First-principles data

Within optB88-vdW//rev-vdW-DF2, an adlayer of CN on Al/Cu-terminated θ-CuAl₂(101) (1.41 nm² cell) (remark: not checked against measurements; the surface itself rearranges; at best metastable in rev-vdW-DF2; may be far too high, as forms that rebuild the surface were set aside) is found to have a coverage-dependent average formation energy per adsorbate, θ = 7.8 nm⁻², relative to CH₄, NH₃ and H₂ in the gas phase of 2.28 eV and a coverage-dependent average formation energy per adsorbate, θ = 8.5 nm⁻², relative to CH₄, NH₃ and H₂ in the gas phase of 2.38 eV.